DFT results

crystal	system	method	remark	change in adsorbate binding energy from the clean surface (positive = weakened, negative = strengthened) [eV]
MoCl5 adsorbed on Mo(321) precovered with 7.2 CH3 per nm²	1.11 nm² cell	optB88-vdW//rev-vdW-DF2	the same calculation in rev-vdW-DF2 missed its lab check on clean surfaces; the layer rearranges into a higher form than its reference, and a lower one may exist; an adsorbed state may be short-lived; it may split as it lands; the search may have missed a lower arrangement of the layer	4.38
CH2CH2OH adsorbed on Ru(0001) precovered with 0.6 cymene per nm²	1.59 nm² cell, cymene: p-cymene	optB88-vdW//rev-vdW-DF2	the same calculation in rev-vdW-DF2 missed its lab check on clean surfaces; the clean surface's cell may differ in width	0.11
CH3O(ads) on Ir(111) with an initial acetylacetonate coverage of 1.9 per nm²	1.61 nm² cell, acac: acetylacetonate	RPBE//rev-vdW-DF2	the same calculation in rev-vdW-DF2 missed its lab check on clean surfaces; the clean surface's cell may differ in width	-0.06